Simulation summary

r2SCAN gives ZrTiWSi$_{6}$ (P2) a phonon-limited resistivity at 300 K of 18.8 μΩ cm.